Simulation summary

With DFT-r2SCAN, we obtain for the Ti-Au-Sn compound TiAu6Sn (#12) (under biaxial strain of +0.75% in the (001) plane) a DOS near EF (about ±0.2 eV) of 0.471 states/eV per atom, a strain energy per atom of 0.464 meV/atom and a mean in-plane stress σ∥ (positive = tensile) of 0.642 GPa.
With DFT-HSE06, we obtain for tantalum vanadium nitride (TaVN) (#129) a DOS near EF (about ±0.2 eV) of 0.264 states/eV per atom.
Calculations on the Au-Ag compound Au2Ag3 (#139) with SCAN yield a DOS near EF (about ±0.2 eV) of 0.279 states/eV per atom.
Calculations on MnBa2SeO6 (#123) (constrained to the Ba2MnTeO6 lattice) with r²SCAN+rVV10 yield a DOS near EF (about ±0.2 eV) of 0.112 states/eV per atom, a spin polarization near EF of 17.26 % and a maximum local spin moment of 3.473 μB.
With DFT-HSE06, we obtain for manganese lead germanide (Mn3PbGe2) (#191) a DOS near EF (about ±0.2 eV) of 0.496 states/eV per atom, a spin polarization near EF of -12.69 % and a maximum local spin moment of 3.331 μB.
Calculations on the Co-Pt-Pd-Ni compound Co4PtPd2Ni3 (#99) (external pressure of 15 GPa) with DFT-HSE06 (remark: doubtful: the run may have ended in a false, metastable or unconverged electronic or spin state) yield a DOS near EF (about ±0.2 eV) of 0.493 states/eV per atom, a spin polarization near EF of -54.14 % and a maximum local spin moment of 2.185 μB.
Calculations on the Hf-Fe compound Hf3Fe (#63) with LDA (VWN) yield a DOS near EF (about ±0.2 eV) of 1.115 states/eV per atom.
Calculations on the Pd-Ni-Sn compound Pd2NiSn4 (#166) (uniaxially strained by +4.5% along [1-100]) with DFT-PBEsol yield a DOS near EF (about ±0.2 eV) of 0.374 states/eV per atom, a strain energy per atom of 9.120 meV/atom and a longitudinal stress in uniaxial tension (+) or compression (−) of 3.170 GPa.